DFT results

Formula; System; Theory; Remark; Shift in adsorption energy vs. the clean surface (positive if weaker) [eV]
COOH adsorbed on Ru(0001) precovered with 0.6 cymene per nm²; 1.59 nm² cell, cymene: p-cymene; RPBE//rev-vdW-DF2; "the same calculation in rev-vdW-DF2 missed its lab check on clean surfaces; the clean surface's cell may differ in width"; -0.04
Cl-precovered Rh(211) (5.6 Cl per nm²) with adsorbed H₂; supercell area of 1.07 nm²; r²SCAN+rVV10//rev-vdW-DF2; "the same calculation in rev-vdW-DF2 missed its lab check on clean surfaces; it may split as it lands; the slab's lower magnetic state isn't used"; 0.31
adsorbed O atom on O-precovered Mo(321), precoverage 10.8 × 10¹⁴ cm⁻²; supercell area of 1.67 nm²; rev-vdW-DF2; "this method missed its lab check on clean surfaces; the clean surface's cell may differ in width"; 0.63